DFT results

Compound; Space group; System; Functional; Remark; Formation energy [eV/atom]
Ga4Al3As7; R3; -; SOGGA; -; -0.31
SrLa2Al2Ge4; P-1; P-1 order; optPBE-vdW; doubtful: it includes the strain energy of another functional's geometry; -0.61